According to r2SCAN-L, Nb5RuCN5 (P3m1) has a DOS near E_F (about ±0.4 eV) of 0.553 states/eV per atom.
At the PBEsol level, CoPt2Cu3 (Cmcm) shows a DOS near E_F (about ±0.4 eV) of 0.889 states/eV per atom, a spin polarisation near the Fermi level of -43.14 %, a polycrystalline shear modulus in the Voigt-Reuss-Hill approximation of 69.60 GPa, an aggregate Young's modulus Y (VRH) of 188.0 GPa, a highest Γ-point phonon frequency of the simulation cell of 251.2 1/cm and a maximum local spin moment of 1.512 Bohr magnetons.
According to r2SCAN, BaCu2Ga (C2/m) (remark: doubtful) has a DOS near E_F (about ±0.4 eV) of 0.571 states/eV per atom.
According to PBEsol, Sc3Ti3Ru2Al4 (I4/mmm) (strained +2.25% in shear between [100] and [001]) has a DOS near E_F (about ±0.4 eV) of 0.784 states/eV per atom, a strain energy of 2.096 meV/atom and a shear stress of 1.836 GPa.
According to optB88-vdW, Ta2MoWS8 (P1) (remark: doubtful: the cells may differ in a second way, such as a distortion that only some of them made, so their differences needn't come from the stated change) has a DOS near E_F (about ±0.4 eV) of 0.450 states/eV per atom.
According to HSE06, molybdenum(VI) sulfide (Imma) has a DOS near E_F (about ±0.4 eV) of 0.493 states/eV per atom.
At the HSE06 level, Rh2PdAuNi4Ge4 (I4mm) (under biaxial strain of +1.6% in the (001) plane, other dimensions fixed) shows a DOS near E_F (about ±0.4 eV) of 0.198 states/eV per atom, a strain energy of 8.389 meV/atom and an average in-plane normal stress (+ tensile, − compressive) of 6.024 GPa.
According to optB88-vdW, HfTiSn4 (I422) has a DOS near E_F (about ±0.4 eV) of 0.598 states/eV per atom.